DFT results

amorphous In-Zn oxide (In:Zn = 1:2), In atom (neighbours O at 2.05, 2.07, 2.15 and 2.18 Å; nearest metal In at 3.14 Å; 5.0 Å from the defect) at an O vacancy holding one H (charge 0; as H on metal; the missing O was bonded to 1 In and 2 Zn; nearest metals Zn at 1.8 Å, Zn at 2.0 Å, In at 2.1 Å, In at 3.2 Å and Zn at 3.3 Å) by r²SCAN (remark: a learned potential made the glass; it may ionize in a larger cell; this form is never the stable one in HSE06) -> s-projected atomic spin population (PAW sphere) 0.044 electrons, p contribution to the atom's net spin in its projector augmented-wave (PAW) sphere 0.037 electrons, d-projected spin population within the atomic PAW sphere 0.015 electrons
monoclinic YAl3N4 (space group Cm), indium on the yttrium site, chemically ordered alloy, elemental reservoirs (Δμ_i = 0 for all species) by r2SCAN with HSE06 band edges (remark: not checked against measurements) -> formation energy with the Fermi level at midgap 2.16 eV, favored charge state for the Fermi level at the gap center 0.00 e
α-quartz SiO2 (space group P3221), As on Si's site next to Zr on Si's site, charge +1, atom: As with 4 O at 1.66 to 1.69 Å, part of the defect by r2SCAN ΔSCF (remark: such values missed their lab check) -> As 3d binding energy minus that of arsenic substituting for silicon in charge state +1 -0.38 eV, initial-state As 3d binding-energy shift with respect to the As_Si defect with charge +1 -0.36 eV, core-hole screening contribution to the As 3d binding-energy shift with respect to substitutional As_Si with charge +1 -0.02 eV
rutile cell of 8 TiO2 formula units with substitution of 1 Al for Ti and 1 F for O, lowest-energy config. found, (110) film strained to match RuO2, s.g. Cm, ideal rutile axes a ≤ b by r2SCAN+rVV10 (remark: not checked against measurements; the cell is polar, so this may be a frozen ferroelectric's response; undoped rutile TiO2 comes out much too soft; includes local shifts around the defects) -> ionic polarisation (point-charge model, formal valences) 24.4 μC/cm2
an isolated pair of neutral Mo and Ta atoms, lowest electronic state found, classical scattering by the repulsive part of the potential, by centre-of-mass energy by scalar-relativistic ωB97M-V (remark: not checked against measurements) -> MTCS at 100 eV 4.62 Å², MTCS at 300 eV 3.16 Å², MTCS at 1000 eV 1.88 Å², MTCS at 3000 eV 1.06 Å²
reaction MoCp2Cl2* + Si* → MoCp2Cl* + SiCl* on Mo(110) by RPBE//rev-vdW-DF2 (remark: the barrier may be too low, as DFT didn't follow the whole path; the barrier may be far too high, as the path may not begin at the reactant's lowest pose) -> ΔE‡ from the separately adsorbed reactants 0.73 eV
gas-phase ligand exchange SiH2Cl2 + Al(N(CH3)2)3 → SiHCl2N(CH3)2 + AlH(N(CH3)2)2 by ωB97M-V//ωB97X-D3(BJ) -> Eckart transmission coefficient for the highest-energy transition state at 100 °C 1, Eckart transmission coefficient for the highest-energy transition state at 200 °C 1, Eckart transmission coefficient for the highest-energy transition state at 300 °C 1, Eckart transmission coefficient for the highest-energy transition state at 400 °C 1
amorphous In-Ga-Zn oxide (In:Ga:Zn = 1:3:2), O atom (bonded to 1 In and 2 Ga at 1.85 to 2.21 Å), defect-free, quenched sample 2 by r2SCAN with semicore states (remark: such values missed their lab check; a learned potential made the glass) -> NQCC C_Q for ¹⁷O 5.38 MHz
loss of chlorine from Al(CH3CH(CH2)CH3)3Cl* to form Al(CH3CH(CH2)CH3)3* and Cl* on aluminum-terminated RuAl(100) by r2SCAN+rVV10//rev-vdW-DF2 (remark: the same calculation in rev-vdW-DF2 missed its lab check) -> transition-state energy relative to the adsorbed reactant 0.96 eV
polar orthorhombic ZrO2 (space group 29) with a cation-site Ge fraction of 6.25%, on a (111) polar-phase template at 0% epitaxial strain, in its own energetically favored orientation, one Zr30Ge2O64 quasirandom configuration by r2SCAN+rVV10 -> average AIM (Bader) charge of Ge 2.52 e, average AIM (Bader) charge of Zr 2.69 e, average AIM (Bader) charge of O -1.34 e
Co/Si-terminated CoSi2(110) with an adlayer of N atoms, A = 1.21 nm² by rev-vdW-DF2 (remark: not checked against measurements; the surface itself rearranges; lies above a mixture of thinner and denser layers in rev-vdW-DF2; may be far too high, as forms that rebuild the surface were set aside) -> adsorbate formation energy averaged over the layer, 9.9 nm⁻², with the chemical potential set by N2(g) -0.48 eV, adsorbate formation energy averaged over the layer, 13.2 nm⁻², with the chemical potential set by N2(g) -0.47 eV
Se–Sn pair (neutral atoms, isolated), state: lowest found, energy reference: free atoms by scalar-relativistic ωB97M-V (remark: not checked against measurements) -> E_int at R = 0.7 Å 835.4 eV, E_int at R = 0.8 Å 510.8 eV, E_int at R = 0.9 Å 311.4 eV, E_int at R = 1 Å 192.6 eV, E_int at R = 1.1 Å 121.9 eV, E_int at R = 1.2 Å 78.41 eV
amorphous Ga-Zn oxide (Ga:Zn = 1:5), O atom (bonded to 4 Zn; 3.38 Å from the defect) at interstitial H (charge -1; as a hydroxyl; nearest metals Zn at 2.4 Å, Zn at 2.4 Å, Zn at 2.6 Å, Zn at 2.6 Å and Zn at 2.7 Å) by LAK on r2SCAN geometries (remark: such values missed their lab check; a learned potential made the glass; metals trap two of the electrons, and in HSE06 such forms are almost never as stable as charge +1; includes a lasting rearrangement of the glass) -> NQCC C_Q for ¹⁷O -0.86 MHz
otherwise H-terminated Si(001)-(2×1), reaction SnH3* → SnH* + H2(g) (elimination from an adsorbed fragment; the group's H leaves with one of its own H atoms) at the two atoms of one dimer (Si-SnH3 and Si-H), surface supercell of 2.36 nm² by rev-vdW-DF2//r2SCAN+rVV10 (remark: not checked against measurements; a higher saddle may lie on the way; a lower path may exist; the surface rearranged as it relaxed) -> reaction barrier 1.16 eV, E_a,rev (from adsorbed products) 0.78 eV
F-covered NiAl(110) (9.7 F/nm² on the terrace), etch step *AlF2 + *F → AlF3(g) (the Al is an adatom, and takes F from the terrace), cell area 0.92 nm² by RPBE//r2SCAN+rVV10 (remark: not checked against measurements) -> E(adsorbed product, lowest form found) − E(reactant state) -1.08 eV
a-InGaZnO4 cooled at a rate of 3 × 10¹² K/s, Ga atom (bonded to 4 O; 3.99 Å from the defect) at interstitial H (charge +1; as a hydroxyl; nearest metals Zn at 2.4 Å, Zn at 2.5 Å, In at 2.6 Å, Ga at 2.9 Å and In at 3.0 Å) by r²SCAN (remark: such values missed their lab check; a learned potential made the glass; includes a lasting rearrangement of the glass) -> ⁷¹Ga NMR quadrupolar coupling parameter C_Q 14.8 MHz, η_Q 0.62